Simulation summary

[HSE03] Sr4Li4As3P (Pm), under 2 GPa pressure: calculated band gap = 1.50 eV
[r²SCAN] Rh3Au (Cmmm), on the lattice of Pt3Au: calculated band gap = 0.00 eV